With r2SCAN on HSE06 geometries, we obtain for a Zr_Hf-H_i pair in monoclinic hafnium oxide (charge 0, spin 1/2, about C1 symmetry, nucleus: Hf with 7 O at 2.05 to 2.25 Å, 3.34 Å from the atom with the most spin) (remark: hardly checked against measurements for such a metal; this charge is never the stable one; the isotropic part lacks core polarization) an isotropic hyperfine coupling constant of ¹⁷⁷Hf of 10.3 MHz and a ¹⁷⁷Hf anisotropic hyperfine parameter b (A∥ = a + 2b) of -0.59 MHz.